TaRuRh₂ in P4/mmm, #123 / DFT (r2SCAN) / ρ: 14.03 g/cc / energy above the convex hull of competing phases: 19 meV/atom / atomisation energy per atom: 6.79 eV/atom / density of states at the Fermi energy: 0.75 per eV per atom
Ca2MgAg3 in R-3m / DFT-PBEsol / cell volume per atom: 22 Å^3/atom
NaBe₂F₅ in C2/c, #15 / DFT (r2SCAN) / formation enthalpy: -3.3 eV/atom
Cu2MgTe2 in P-3m1 / DFT-PBE / effective hole mass m_h* along the direction of largest mass: 1.47 mₑ / valence-band DOS effective mass: 3.26 mₑ / vertical energy spacing from the valence band edge to the next band below: 0.25 eV / minimum splitting between the top two valence bands near the VBM: 0.00 eV / N_v*K* (electrons): 6.8
RbSnAs in P63mc, gap: own, wavelength: 589, thickness: 500 / r²SCAN with independent particles and r²SCAN's gap, at long wavelengths / n(0) (IPA): 3.10 / static birefringence Δn (IPA): 0.326
NaCaAs in F4̄3m, #216, temperature: 300, mass of: As, mass: 209.0 / Boltzmann equation in r²SCAN, with As's mass set to 209 / Tr(κ_ph)/3 at T = 300 K from the phonon Boltzmann equation at the r2SCAN level, with one atomic species assigned a different mass: 6.09 W/(m·K) / phonon thermal conductivity κ_ph in the highest-κ direction at 300 K, from the Boltzmann equation with r2SCAN and a modified mass for one element: 6.09 W/(m·K) / minimum over directions of the lattice thermal conductivity κ_l at 300 K from r2SCAN Boltzmann transport with mass substitution on one element: 6.09 W/(m·K) / r2SCAN-BTE phonon thermal conductivity anisotropy factor (highest/lowest direction) at 300 K after changing the atomic mass of one element: 1.00 / κ_lat (avg., isotopically pure, 300 K, r2SCAN-BTE, mass of one element modified): 6.11 W/(m·K) / r²SCAN BTE mode-averaged phonon linewidth normalized by frequency at 300 K with mass substitution on one element: 1.9 %
Sr₄SnTe₅ in Imm2, #44, gap: HSE06, wavelength: 589, thickness: 500 / DFT (r2SCAN) / computed Kane energy at the minimum direct band gap: 1.97 eV
CuCdSb in F4̄3m, #216 / r²SCAN+rVV10, for the best-conducting or the mean polarisation / ħω_p of the lowest plasmon (most conductive polarisation or polarisation average): 11.97 eV